Computed values

DFT-r2SCAN run on In₅N₃As₂ (I4/mmm, tetragonal), at a pressure of 3 GPa finished: unit-cell parameter a = 3.570 Å, unit-cell edge length c = 26.78 Å, ρ = 7.454 g/cm^3, mean nearest-neighbour (NN) spacing = 2.323 Å, shortest N nearest-neighbour distance = 2.178 Å, maximum first-shell bond length around nitrogen = 2.524 Å
r2SCAN+D3(BJ) run on C₄H₉NO₄Se (Pc, monoclinic) finished: unit-cell parameter a = 7.121 Å, cell length b = 4.848 Å, unit-cell edge length c = 12.03 Å, ρ = 1.935 g/cm^3, mean nearest-neighbour (NN) spacing = 1.153 Å, angle β between the conventional lattice vectors a and c = 117.7 degrees